bare Mo(110), C atom (in C4O4W; bonded to O and W, and to 3 Mo of the surface; one of 3 alike) of the adsorbed product of the step W(CO)5* → W(CO)4* + CO* (earlier: W(CO)6 dissociates at its bond to CO), coverage 0.89 per nm²
functional: r²SCAN+rVV10
remark: the product may have lower forms
C-O bond distance: 1.31 Å
C-W bond distance: 2.34 Å
minimum C–Mo bond distance to the substrate: 2.09 Å
longest C–Mo bond length to the surface: 2.33 Å
height above the topmost non-hydrogen atom of the adsorbate-free surface: 1.5 Å

baddeleyite-type HfO₂, Mg_Hf-C_O associate, C1-symmetric defect at the 3-fold O site, q = 0
functional: r²SCAN
C–O bond length at the defect: 1.329 Å
net μ_spin: 2 Bohr magnetons

bare C54-TiSi2(001), C atom (in CO; bonded to O, and to 2 Si and Ti of the surface) of reacted CoCp(CO)2 (split into C5H5Co (on Si and Ti), CO (on Ti) and CO (on Si and Ti)), coverage 0.64 per nm²
functional: r²SCAN+rVV10
remark: the thin slab distorts; the surface is metastable, as it has a lower form; other products may be lower
C-O bond distance: 1.30 Å
minimum C–Si bond distance to the substrate: 1.89 Å
longest C–Si bond length to the surface: 1.93 Å
C–Ti bond length to the surface: 2.12 Å
height above the topmost non-hydrogen atom of the adsorbate-free surface: 1.2 Å

beta-Ga2O3 (C2/m), C on O's site next to a vacancy of O, charge +2, at a 3-fold site of O and a 4-fold site of O, C1 symmetry
functional: PBEsol at r²SCAN's lattice
remark: the structure may be metastable in r2SCAN
C–O bond length at the defect: 1.539 Å

alpha-quartz SiO2 (P3221), C on O's site next to interstitial K, charge +2, C1 symmetry
functional: PBEsol at r²SCAN's lattice
C–O bond length at the defect: 1.487 Å

clean (110) surface of RuAl, C atom (in C4O4W; bonded to O and W; one of 3 alike) of reacted W(CO)6 (split into C4O4W (on Al and Ru) and 2 × CO (on Ru)), at a coverage of 1.00/nm²
functional: r²SCAN+rVV10
remark: other products may be lower
C-O bond distance: 1.19 Å
C-W bond distance: 1.90 Å
height above the topmost non-hydrogen atom of the adsorbate-free surface: 2.4 Å

p(2×2)-O/Ir(111) (0.25 ML, fcc hollow), C atom (in CO; bonded to O, and to 3 Ir of the surface) of reacted Mo(CO)6 (split into C5MoO5 (on Ir and O) and CO (on Ir)), at a coverage of 0.98/nm²
functional: r²SCAN+rVV10
remark: other products may be lower
C-O bond distance: 1.18 Å
minimum C–Ir bond distance to the substrate: 2.07 Å
longest C–Ir bond length to the surface: 2.21 Å
height above the topmost non-hydrogen atom of the adsorbate-free surface: 0.3 Å

β-Si3N4(0001) with 6.0 NH2 and 6.0 NH per nm², C atom (in C8H8O2Ru; bonded to O and Ru; one of 2 alike) of the adsorbed product of the step Ru(chd)(CO)3 → Ru(chd)(CO)2* + CO (chd = 1,3-cyclohexadiene), coverage 0.67 per nm²
functional: r²SCAN+rVV10
remark: the product may have lower forms
C-O bond distance: 1.16 Å
C-Ru bond distance: 1.88 Å
height above the topmost non-hydrogen atom of the adsorbate-free surface: 2.3 Å

adsorbate-free Rh(111), C atom (in C5O5W; bonded to O and W, and to Rh of the surface; one of 2 alike) of the adsorbed product of the step W(CO)5* → W(CO)4* + CO* (earlier: W(CO)6 dissociates at its bond to CO), at a coverage of 1.01/nm²
functional: r²SCAN+rVV10
remark: the product may have lower forms
C-O bond distance: 1.17 Å
C-W bond distance: 2.19 Å
C–Rh bond length to the surface: 2.01 Å
height above the topmost non-hydrogen atom of the adsorbate-free surface: 2.2 Å

pristine p(2×2)-reconstructed Si(100) with buckled dimers, C atom (bonded to O and Cr, and to Si of the surface) of intact adsorbed Cr(CO)6, at a coverage of 0.85/nm²
functional: r²SCAN+rVV10
C-O bond distance: 1.31 Å
C-Cr bond distance: 2.01 Å
C–Si bond length to the surface: 1.96 Å
height above the topmost non-hydrogen atom of the adsorbate-free surface: 1.3 Å

hydroxylated α-Al2O3(0001), with 15.3 bridging OH per nm², C atom (in C8H10O2Ru; bonded to O and Ru; one of 2 alike) of the adsorbed product of the step Ru(dmbd)(CO)3 → Ru(dmbd)(CO)2* + CO (dmbd = 2,3-dimethylbutadiene), coverage 0.73 per nm²
functional: r²SCAN+rVV10
remark: the product may have lower forms
C-O bond distance: 1.16 Å
C-Ru bond distance: 1.88 Å
height above the topmost non-hydrogen atom of the adsorbate-free surface: 2.7 Å

adsorbate-free Cu(111), C atom (in C4FeO4; bonded to O and Fe, and to Cu of the surface; one of 2 alike) of reacted Fe(CO)5 (split into C4FeO4 (on Cu) and CO (on Cu)), at a coverage of 1.14/nm²
functional: r²SCAN+rVV10
remark: other products may be lower
C-O bond distance: 1.17 Å
C-Fe bond distance: 1.82 Å
C–Cu bond length to the surface: 2.11 Å
height above the topmost non-hydrogen atom of the adsorbate-free surface: 2.1 Å

adsorbate-free Ru(0001), C atom (bonded to O and Co, and to 3 Ru of the surface; one of 2 alike) of intact adsorbed CoCp(CO)2, at a coverage of 0.99/nm²
functional: r²SCAN+rVV10
remark: at best metastable, as a reacted form is lower
C-O bond distance: 1.25 Å
C-Co bond distance: 1.89 Å
minimum C–Ru bond distance to the substrate: 2.12 Å
longest C–Ru bond length to the surface: 2.17 Å
height above the topmost non-hydrogen atom of the adsorbate-free surface: 1.5 Å

clean NiSi(010) (Pnma setting, b the shortest axis), C atom (bonded to O, and to Ni of the surface) of intact adsorbed CO, at a coverage of 0.89/nm²
functional: r²SCAN+rVV10
remark: the thin slab distorts; the surface is metastable, as it has a lower form
C-O bond distance: 1.14 Å
C–Ni bond length to the surface: 1.79 Å
height above the topmost non-hydrogen atom of the adsorbate-free surface: 2.0 Å

clean (100) surface of TiN, C atom (bonded to O and W, and to Ti of the surface) of intact adsorbed W(CO)6, at a coverage of 0.86/nm²
functional: r²SCAN+rVV10
C-O bond distance: 1.24 Å
C-W bond distance: 2.23 Å
C–Ti bond length to the surface: 2.13 Å
height above the topmost non-hydrogen atom of the adsorbate-free surface: 1.9 Å

adsorbate-free W(110), C atom (bonded to O and Ru, and to 3 W of the surface; one of 3 alike) of intact adsorbed tricarbonyl(2,3-dimethylbutadiene)ruthenium, at a coverage of 0.88/nm²
functional: r²SCAN+rVV10
remark: at best metastable, as a reacted form is lower
C-O bond distance: 1.37 Å
C-Ru bond distance: 2.01 Å
minimum C–W bond distance to the substrate: 2.16 Å
longest C–W bond length to the surface: 2.30 Å
height above the topmost non-hydrogen atom of the adsorbate-free surface: 1.4 Å

bare Co(0001), C atom (in C5O5W; bonded to O and W; one of 3 alike) of reacted W(CO)6 (split into C5O5W (on Co) and CO (on Co)), coverage 1.19 per nm²
functional: r²SCAN+rVV10
remark: other products may be lower
C-O bond distance: 1.15 Å
C-W bond distance: 2.04 Å
height above the topmost non-hydrogen atom of the adsorbate-free surface: 3.1 Å

hydroxylated wurtzite ZnO(0001), with 5.6 bridging OH per nm², C atom (in C5H7O2; bonded to O and 2 C; one of 2 alike) of reacted acetylacetone (enol) (split into C5H7O2 (on Zn) and H (on O)), coverage 0.92 per nm²
functional: r²SCAN+rVV10
remark: the slab has an unscreened polarization field; other products may be lower
C-O bond distance: 1.28 Å
minimum bond distance r_min(C–C): 1.40 Å
length of the longest carbon–carbon bond: 1.51 Å
height above the topmost non-hydrogen atom of the adsorbate-free surface: 1.5 Å

clean cubic TaN(100) in a distorted geometry, C atom (bonded to O and 2 C) of intact adsorbed acetylacetone (enol), at a coverage of 0.65/nm²
functional: r²SCAN+rVV10
remark: the thin slab distorts; the surface is metastable, as it has a lower form; at best metastable, as a reacted form is lower
C-O bond distance: 1.35 Å
minimum bond distance r_min(C–C): 1.38 Å
length of the longest carbon–carbon bond: 1.50 Å
height above the topmost non-hydrogen atom of the adsorbate-free surface: 1.8 Å